Simulation summary

DFT-PBE gives Fe2Co4InSb in R-3m an E_f of 0.05 eV atom⁻¹. PET-MAD-S 1.6 (machine-learned potential) predicts that Cs2BiSbTe4 in C2/m has an E_f of -0.69 eV atom⁻¹. SevenNet-0 (machine-learned potential) predicts that YScCoNi in Pmc21 (remark: doubtful: it relaxed to a cell whose proportions differ from the given one's by over 8%) has an E_f of -0.36 eV atom⁻¹. DFT-PBE predicts that In2PAs in P3m1 has an E_f of -0.22 eV atom⁻¹. DFT-PBEsol gives NaLaS2 (sodium lanthanum sulfide) in I41/amd (started as Fdd2) an E_f of -1.86 eV atom⁻¹. MACE-MPA-0 (machine-learned potential) predicts that Au9InSnSb in P4mm has an E_f of -0.03 eV atom⁻¹. MACE-MPA-0+D3(BJ) (machine-learned potential) gives ZnSn5O6 in Cm an E_f of -1.42 eV atom⁻¹. DFT-PBE predicts that YSc4InN6 in Cm (remark: doubtful: it includes the strain energy of another functional's geometry) has an E_f of -1.71 eV atom⁻¹.